adsorbed CH3O on the Co/Si-terminated (100) surface of CoSi, 1.17 nm² cell
functional: rev-vdW-DF2
remark: not checked against measurements; the surface itself rearranges
mean formation energy per adsorbate (6.8 per nm², against CH4(g), H2O(g) and H2(g)): 0.34 eV

a-SiOCN containing 11 at.% H (Si40O40N18C10H14 cell), reaction Si-O + H2O → Si-OH + H-O of one molecule with one Si-O bond, at one 1.63 Å bond picked as typical, with the attacked Si bonded to 2 O, 1 N and 1 C, and the leaving O to 2 Si at an angle of 126° to the bond, with the molecule beside it, before it reacts
functional: r2SCAN+rVV10
remark: the glass is a bond-switching model
Bader charge of the attacked Si: 3.05 e
Bader charge of the leaving O: -1.64 e
Bader charge of the molecule's O: -1.27 e
Bader charge of the transferred H: 0.64 e

gaseous BMe(OMe)⁻, singlet, anion of: methoxo(methyl)boron
functional: ωB97X-D3(BJ)
Hirshfeld charge on the B atom: -0.37 e
Hirshfeld charge on the methyl ligand: -0.30 e
Hirshfeld charge on the methoxo ligand: -0.34 e

gaseous Rh(SiH3)(CO)3, name: tricarbonyl(silyl)rhodium
functional: ωB97M-V//ωB97X-D3(BJ)
change in the cation's energy on relaxing from the neutral's geometry: -0.46 eV
change in the anion's energy on relaxing from the neutral's geometry: -0.31 eV

amorphous MoO3 with 4.1 × 10¹⁴ OH/cm² (model of Mo native oxide), reaction O-H* + hexyne → O-(hexyne·H)* (hexyne = 3-hexyne), 1.46 nm² cell, gas at 10 Pa
functional: transition-state theory on rev-vdW-DF2//r2SCAN+rVV10
remark: this method missed its lab check on sticking probabilities; a structure isn't fully relaxed; one patch of a glass that a learned potential made
log10 of the reverse rate constant in s⁻¹ (250 °C): -3.7

(10-12) twin boundary of WC-structured MoP
functional: RPBE
remark: not checked against measurements
grain boundary energy: 1.189 J/m²

fluorinated α-Al2O3(0001) with 15.3 F/nm², reaction Al* + 3 F* + 2 SiCl4(g) → Al vacancy + AlFCl2(g) + 2 SiFCl3(g) at a top Al atom (originally bonded to 3 O and 3 F), 1.37 nm² cell
functional: ωB97M-V//r2SCAN+rVV10
remark: r2SCAN+rVV10 missed its lab check on which materials etch
overall reaction energy per atom removed: 4.06 eV

monocation [In(NO3)(OH)(H2O)4]⁺ in water solution, octahedral, singlet, ligand bound by 1 O; ligand, in any protonation state: nitrate
functional: B3LYP-D4/C-PCM with no outer waters
highest harmonic wavenumber: 3803 cm-1